Calculated properties

compound, space group, system, method, remark, result
ZnS, F-43m, "Li_Zn at the ISF on the (111) plane, defect charge of -1", HSE06 on r2SCAN geometries, not checked against measurements, "segregation energy (on the site nearest the fault plane, negative if bound, from the side of the polar fault on which the guest's energy is lower) 0.008 eV; segregation energy (on the lowest site near the fault, negative if bound, from the side of the polar fault on which the guest's energy is lower) -0.004 eV"
amorphous GeO2, -, "one Ar atom, at one cell's bottleneck, in a ring of 8 Ge and 8 O atoms, centred 2.09 Å from the nearest atom of the undisturbed glass, closest contact Ar to O 2.60 Å, at the transition state", r2SCAN+rVV10, a learned potential made the glass, harmonic wavenumber of the guest with the glass held still (highest mode) 210 cm-1; harmonic wavenumber of the guest with the glass held still (2nd highest mode) 160 cm-1
β-Si3N4(0001) with 6.0 NH2 and 6.0 NH per nm², -, "band of the bend of NH bonded to two Si (the highest in wavenumber of 4 such; one mode per cell) at the reacting site after the step N-H* + SiCl4 → N-SiCl3* + HCl, 1.5 nm² cell", r2SCAN+rVV10, not checked against measurements; the product may have lower forms, "infrared intensity (per cell, field normal to the surface) 120 km/mol"
distorted cubic TaN(100) without adsorbates, -, "surface Ta atom (bonded to 5 N, and to Cl and W of the adsorbate; 0.4 Å below the adsorbate-free surface's top heavy atom; one of 2 alike) beside intact adsorbed WCl5, areal coverage of 0.65 per square nanometer", r2SCAN ΔSCF on r2SCAN+rVV10 geometries, "its lab check passed, but had no case like this; the thin slab distorts; the surface is metastable, as it has a lower form; the slab is probably too thin, so it may be 0.4 eV off", core-level Ta 4f7/2 binding-energy shift (relative to the substrate's own line) 0.04 eV; initial-state part of the Ta 4f7/2 shift (relative to the substrate's own line) -0.11 eV; final-state (screening) part of the Ta 4f7/2 shift (relative to the substrate's own line) 0.15 eV
an extra Ir atom in amorphous ZrSiO4, -, "charge -1, Fermi level at mid-gap, mean over cells' lowest sites", r2SCAN+rVV10 on r2SCAN geometries, not checked against measurements; a learned potential made the glass, solution energy (against bulk Ir) 4.37 eV; solution energy (against a free Ir atom) -3.21 eV
B on Ti's site in amorphous Ru50Ti50, -, mean over sites, DFT (r2SCAN), not checked against measurements; a learned potential made the glass; only 1 site gave a value; sites were chosen for an easy hop of the host's atom, binding energy to a neighbouring Ti vacancy (positive if they attract) 0.62 eV; barrier to hop into a neighbouring Ti vacancy 0.30 eV
amorphous phase of In-Ga-Zn-O with 4:1:1 cation stoichiometry, -, "In atom (bonded to 6 O; 3.16 Å from the defect) at interstitial H (charge -1; as a hydroxyl; nearest metals In at 2.5 Å, In at 2.7 Å, In at 2.8 Å, In at 3.2 Å and In at 3.3 Å)", DFT (r2SCAN), "such values missed their lab check, which had only other elements; a learned potential made the glass; metals trap two of the electrons, and in HSE06 such forms are almost never as stable as charge +1; includes a lasting rearrangement of the glass", quadrupole coupling C_Q of ¹¹⁵In -109 MHz; field-gradient asymmetry η 0.46
HF-modified a-InGaZnO4 (3.4 HF per nm² added to the bare surface), -, "recoil ejection of InF from the surface, whole InF group kicked along the outward surface normal, 4 In–O bonds to the surface, group's In atom 1.92 Å below the topmost atom, 1.16 nm² cell, 0 K", RPBE on r2SCAN geometries, not checked against measurements; a learned potential made the glass, frozen-atom removal energy (to take neutral InF far away with every atom frozen) 5.97 eV
amorphous phase of In-Ga-Zn-O with 2:3:1 cation stoichiometry, -, "Ga atom (bonded to 4 O at 1.81 to 1.85 Å), quenched, defect-free, sample ID 7", LAK on r2SCAN geometries, such values missed their lab check; a learned potential made the glass, quadrupole coupling C_Q of ⁷¹Ga 17.1 MHz
gaseous PhCF3, -, name: trifluoromethylbenzene, G0W0@ωB97X-D3(BJ)//ωB97X-D3(BJ), -, "binding energy of occupied level 13 (counted from the highest, with levels of like energy grouped) 16.6 eV; binding energy of occupied level 14 (counted from the highest, with levels of like energy grouped) 17.3 eV; binding energy of occupied level 15 (counted from the highest, with levels of like energy grouped) 19.0 eV; binding energy of occupied level 16 (counted from the highest, with levels of like energy grouped) 19.9 eV"
H-terminated Ge(110) (one H per top Ge atom) with 2.2 H per nm² replaced by Cl, -, "removal of one surface atom as GeCl(g), 1.36 nm² supercell", rev-vdW-DF2//r2SCAN+rVV10, not checked against measurements; an upper bound, "removal energy (at the easiest site found, with any ligands taken from the surface) 3.81 eV"
bare monoclinic ZrO2(-111), -, "ordered monolayer of the phosphonic acid C11H23O3P (R-PO(OH)2 → RPO3H* + H*, R = undec-10-enyl, H* on a surface anion), 2.25 molecules per nm², 1 per cell", optB88-vdW on rev-vdW-DF2 geometries, "this kind of calculation missed its lab check; such changes were mostly too negative; protons moved, so the layer isn't quite the equation's product", "change in work function on coating (the step in the vacuum level, with no band bending) -0.88 eV"
MgZnO2 in space group Pmc2₁ doped to 2.6×10²¹ cm⁻³ with Ga on the Zn sublattice (12.5% of sites), -, "ordered alloy phase, periodic dopants in the neutral charge state, undoped r2SCAN lattice vectors, spin-orbit effects omitted", DFT (r2SCAN), not checked against measurements, shift on doping of the lowest level into which the valence band edge splits -0.492 eV; spectral weight of the lowest level into which the valence band edge splits 10 %; shift on doping of the second-lowest level into which the valence band edge splits -0.070 eV; spectral weight of the second-lowest level into which the valence band edge splits 79 %
clean β-Ga2O3(010) surface, -, "surface Ga atom (bonded to 3 O, and to N of the adsorbate; 0.3 Å below the adsorbate-free surface's top heavy atom) beside reacted SiH(NMe2)3 (split into C4H12N2Si (on Ga and O), H (on Ga) and C2H6N (on Ga)), areal coverage of 0.73 per square nanometer", r2SCAN on r2SCAN+rVV10 geometries, "the surface is metastable, as it has a lower form; other products may be lower", "Bader charge of Ga (ground state) 1.81 e; Bader charge of Ga (with the core hole, counting its charge) 2.17 e"
reaction Co(Me-amd)2(g) → Co(s) + C2H4(g) + C2H2(g) + 4 HCN(g) + 4 H2(g), -, "Me-amd: N,N'-dimethylacetamidinate", ωB97M-V with measured sublimation enthalpies, this method missed its lab check, reaction enthalpy at 298 K 7.37 eV
gas-phase abstraction Cu(P(CH3)3)(acac) + Cl → Cu(P(CH2)(CH3)2)(acac) + HCl, -, acac: acetylacetonate, transition-state theory with Eckart tunneling on ωB97M-V//ωB97X-D3(BJ), "not checked against measurements; overstated, as the saddle lies below the reactants; the pair may be trapped as a complex", "log10 of the rate constant in cm³ molecule⁻¹ s⁻¹ (100 °C, high-pressure limit) -9.7; log10 of the rate constant in cm³ molecule⁻¹ s⁻¹ (200 °C, high-pressure limit) -10.1; log10 of the rate constant in cm³ molecule⁻¹ s⁻¹ (300 °C, high-pressure limit) -10.5; log10 of the rate constant in cm³ molecule⁻¹ s⁻¹ (400 °C, high-pressure limit) -10.7"
amorphous phase of In-Ga-Zn-O with 1:4:1 cation stoichiometry, -, "O atom (bonded to 1 In and 2 Ga; 3.21 Å from the defect) at an O vacancy (charge +2; the missing O was bonded to 2 Ga and 1 Zn; nearest metals Zn at 2.0 Å, Ga at 2.4 Å, Ga at 3.0 Å, Zn at 3.5 Å and In at 3.6 Å)", DFT (r2SCAN), "not checked against measurements; a learned potential made the glass; without the cell's charged background, about 0.2 eV higher per unit of positive charge; with the core hole its sign may differ", initial-state O 1s binding-energy shift (relative to its element's mean in the defect-free film) 0.01 eV; initial-state O 1s binding-energy shift (relative to the same atom without the defect) -0.09 eV
clean GaN(10-10), -, "surface Ga atom (bonded to 3 N, and to N of the adsorbate; 0.1 Å below the adsorbate-free surface's top heavy atom; one of 2 alike) beside intact adsorbed N2H4, areal coverage of 1.01 per square nanometer", PBEsol ΔSCF on r2SCAN+rVV10 geometries, "its lab check passed, but had no case like this", core-level Ga 2p3/2 binding-energy shift (relative to the substrate's own line) 0.38 eV
the aqueous cleavage of the Si-H bond of Si(OSiH3)2(SiH3)-H (a cluster model of silicon's native oxide) by water (helped by NH3), -, "3 further explicit waters, etchant at 1 mol/L, associative path", ωB97M-V/SMD//B3LYP-D4, this method missed its lab check, "Gibbs energy barrier at 25 °C (largest rise from the reactants or any minimum reached first) 64.0 kJ/mol; log10 of the Eyring rate per bond in s⁻¹ (25 °C, 1 mol/L of etchant) 1.6; log10 of the second-order Eyring rate constant per bond in L mol⁻¹ s⁻¹ (25 °C, dilute limit) 1.6"
"Ta(CH3)2(NH2)Cl2 + NH3 → Ta(CH3)(NH2)2Cl2 + CH4 TS (protolysis, gas phase)", -, on the singlet surface, ωB97X-D3(BJ), -, H-C distance (forming bond) 1.41 Å; H-C Mayer bond order (forming bond) 0.45
W, Pm-3n, "P_i migration, at the top of the highest barrier on the 3D diffusion pathway, 5 W neighboring P", DFT (r2SCAN), -, shortest P-W distance 2.15 Å; distance of P from the nearest ideal W site 1.55 Å; length of P's hop 2.53 Å
BN, F-43m, "C_B–Si_B center, charge-state-specific ground-state geometry", hybrid DFT (HSE06), the pair may not be bound; not checked against measurements, "relaxation volume (charge +2, Fermi level at the valence band top) 5.9 Å³; relaxation volume (charge +2, Fermi level at the conduction band bottom) 7.0 Å³; slope of the formation energy with tensile biaxial strain in the (001) plane (charge +2, Fermi level at the valence band top, minimum over orientations) -244 meV/%; slope of the formation energy with tensile biaxial strain in the (001) plane (charge +2, Fermi level at the valence band top, maximum over orientations) -228 meV/%; slope of the formation energy with tensile strain under uniaxial stress along [110] (charge +2, Fermi level at the valence band top, minimum over orientations) -127 meV/%; slope of the formation energy with tensile strain under uniaxial stress along [110] (charge +2, Fermi level at the valence band top, maximum over orientations) -111 meV/%"
the gas-phase silylation Mo(CH2CHCH2)Cp(CO)2 + SiH2Cl2 → Mo(SiHCl2)Cp(CO)2 + CH3CHCH2, -, -, PBE0-D3(BJ)//ωB97X-D3(BJ), "not checked against measurements; part of the path wasn't followed, so the barrier may be higher", "activation enthalpy at 298 K (from separated reactants, singlet path) 79.6 kJ/mol"
amorphous oxide of In and Ga in the atomic ratio 1:5, -, "Ga atom (bonded to 4 O; 3.59 Å from the defect) (the lower in shift of 2 such) at an O vacancy holding one H (charge +1; as H on metal; the missing O was bonded to 3 Ga; nearest metals Ga at 1.9 Å, Ga at 2.1 Å, Ga at 2.4 Å, Ga at 3.4 Å and Ga at 3.6 Å)", DFT (r2SCAN), "not checked against measurements; a learned potential made the glass; includes a lasting rearrangement of the glass; without the cell's charged background, about 0.2 eV higher per unit of positive charge; with the core hole its sign may differ", initial-state Ga 1s binding-energy shift (relative to its element's mean in the defect-free film) 0.04 eV; initial-state Ga 1s binding-energy shift (relative to the same atom without the defect) 0.08 eV
intermediate in the aqueous cleavage of the Si-O bond of Si(CH3)(OH)2-OSiH3 (a cluster model of a low-k organosilicate) by acid hydrolysis with H3O⁺, -, "2 further explicit waters, etchant at 1 mol/L, associative path; at this point: adduct", B3LYP-D4/C-PCM, -, Si-O distance (bond to the leaving group) 1.917 Å
gas-phase reaction between Sn(CH3)4 and SiCl2 yielding the insertion product Sn(SiCl2CH3)(CH3)3, -, -, transition-state theory with Eckart tunneling on PBE0-D3(BJ)//ωB97X-D3(BJ), the same calculation in ωB97M-V missed its lab check on rates; may be far slower at low pressure, "log10 of the rate constant in cm³ molecule⁻¹ s⁻¹ (100 °C, high-pressure limit) -19.7; log10 of the rate constant in cm³ molecule⁻¹ s⁻¹ (200 °C, high-pressure limit) -18.6; log10 of the rate constant in cm³ molecule⁻¹ s⁻¹ (300 °C, high-pressure limit) -17.9; log10 of the rate constant in cm³ molecule⁻¹ s⁻¹ (400 °C, high-pressure limit) -17.3"
the reaction HfCp(NH)Cl3* → HfCpCl3* + NH* on Hf/N-terminated HfN(100), -, -, RPBE//rev-vdW-DF2, -, activation barrier from the adsorbed reactant 2.25 eV
aqueous Al-P scission with HCl as the etching species (AlCl2(H2O)-PH2 cluster for AlP), -, "3 additional explicit water molecules, 1 M preassociated etchant, incoming ligand binds to the metal first", ωB97M-V/C-PCM//B3LYP-D4, "this method missed its lab check; the change with temperature is unreliable; the metal has fewer neighbors than in many solids, so may react far more easily than its film; the metal may hold too few waters; ωB97M-V's barriers on metals are below measured ones", "log10 of the Eyring rate per bond in s⁻¹ (80 °C, 1 mol/L of preassociated etchant) 4.7"
dissociation of adsorbed N2 into 2 N adatoms on Rh(211) with NH preadsorbed at 9.4 nm⁻², -, supercell area of 1.07 nm², r2SCAN+rVV10//rev-vdW-DF2, "the same calculation in rev-vdW-DF2 missed its lab check on clean surfaces' barriers; the barrier may be too high, as the path starts above the reactants' lowest state; the layer rearranges into a higher form than its reference, and a lower one may exist; the slab's lower magnetic state isn't used", "activation barrier from the adsorbed reactant 2.78 eV; energy of the transition state relative to the gas-phase reactant 2.42 eV; energy of the transition state less that on the clean surface, both relative to the gas 2.23 eV"
reaction PtCl2(CO)2* + H* → PtCl(CO)2* + HCl* on Si-terminated PtSi(011) (axes b < a < c) precovered with 2.5 H per nm², -, supercell area of 1.58 nm², rev-vdW-DF2, "this method missed its lab check on clean surfaces' barriers; a pose with a barely broken bond is lower; an adsorbed state may be short-lived; it may split as it lands; the barrier may be too high, as the path starts above the reactants' lowest state", activation barrier from the separately adsorbed reactants 1.01 eV
abstraction Sn(CH3)4(g) + Cl(g) → Sn(CH2)(CH3)3(g) + HCl(g), -, -, ωB97X-D3(BJ), -, Hirshfeld charge on the Sn in the first product 0.51 e; Cl-H distance (new bond in the second product) 1.28 Å; Cl-H Mayer bond order (new bond in the second product) 0.99; Hirshfeld charge on the Cl in the second product -0.13 e
gaseous LaCl2(OEt), -, name: dichloro(ethoxo)lanthanum, G0W0@ωB97X-D3(BJ)//ωB97X-D3(BJ), not checked against measurements, "binding energy of occupied level 1 (counted from the highest, with levels of like energy grouped) 10.4 eV; binding energy of occupied level 2 (counted from the highest, with levels of like energy grouped) 11.0 eV; binding energy of occupied level 3 (counted from the highest, with levels of like energy grouped) 11.1 eV; binding energy of occupied level 4 (counted from the highest, with levels of like energy grouped) 11.2 eV; binding energy of occupied level 5 (counted from the highest, with levels of like energy grouped) 11.6 eV; binding energy of occupied level 6 (counted from the highest, with levels of like energy grouped) 11.8 eV"